zincblende Si0.5Ge0.5 (F-43m); LDA (VWN) (remark: doubtful: it includes the strain energy of another functional's geometry); energy difference ΔE with respect to the Imm2 phase -1.28 meV atom⁻¹